Simulation summary

hexagonal La2O3 [P-3m1], N on O's site next to Zr on La's site, charge +3, spin 1/2, on the O site with 4 La at a mean 2.39 Å, about C1 symmetry, nucleus: La with 6 O at 2.33 to 2.74 Å and 1 N at 2.57 Å, 2.57 Å from the atom with the most spin by HSE06 (remark: the isotropic part lacks core polarization) → A_iso(¹³⁹La) -9.65 MHz, ¹³⁹La dipolar hyperfine term A_dip (A∥ = A_iso + 2A_dip) 1.55 MHz
α-aluminum oxide [R-3c], (La_Al–Cu_i) defect complex, charge 0, spin 1/2, about C1 symmetry, nucleus: La with 9 O at 2.15 to 2.95 Å, part of the defect, 2.78 Å from the atom with the most spin by DD-PBE0 on HSE06 geometries (remark: hardly checked against measurements for such a metal; this charge is never the stable one; the isotropic part lacks core polarization) → A_iso(¹³⁹La) 125 MHz, ¹³⁹La dipolar hyperfine term A_dip (A∥ = A_iso + 2A_dip) 20.3 MHz
HZO [Pc], (La_Hf–H_i) defect complex, polar orthorhombic phase, Hf and Zr in alternate (001) planes, charge -1, spin 1/2, about C1 symmetry, nucleus: La with 8 O at 2.23 to 2.96 Å and 1 H at 2.46 Å, part of the defect, 3.43 Å from the atom with the most spin by DD-PBE0 on HSE06 geometries (remark: hardly checked against measurements for such a metal; this charge is never the stable one; the isotropic part lacks core polarization) → A_iso(¹³⁹La) -8.25 MHz, ¹³⁹La dipolar hyperfine term A_dip (A∥ = A_iso + 2A_dip) 4.91 MHz
baddeleyite (zirconium dioxide), (La_Zr–Ti_Zr) defect complex, charge 0, spin 1/2, about C1 symmetry, nucleus: La with 7 O at 2.24 to 2.50 Å, part of the defect, 4.49 Å from the atom with the most spin by HSE06 (remark: a lower, rearranged state exists; the isotropic part lacks core polarization) → A_iso(¹³⁹La) 52.8 MHz, ¹³⁹La dipolar hyperfine term A_dip (A∥ = A_iso + 2A_dip) 13.9 MHz